Computed values

r²SCAN+rVV10 predicts that NiSe2 (Pnnm) has a heat of formation of -0.31 eV per atom. Experimentally, NiSe2 (Pa-3) has a formation enthalpy of -108.78 kJ/mol.